DFT results

Task: estimate the transition-state theory on optB88-vdW//r2SCAN+rVV10 (no better than guessing on published processes) result for the initial uptake of dimethylbis(methylcyclopentadienyl)hafnium with no inhibitor on pristine Mo(110) compared to a-SiO2 with a surface OH density of 4.1 per nm² (10 Pa precursor partial pressure) (remark: r2SCAN+rVV10 missed its lab check on sticking probabilities; first steps on ideal surfaces, not a film's selectivity; one patch of a glass that a learned potential made; the slab has a lower form; this approach missed its lab check on selectivity; uptake on Mo(110) may be too high).
Answer: log10 of the uptake rate ratio of Mo(110) to SiO2 at 150 °C 0.0, log10 of the uptake rate ratio of Mo(110) to SiO2 at 250 °C 0.1 and log10 of the uptake rate ratio of Mo(110) to SiO2 at 350 °C 0.4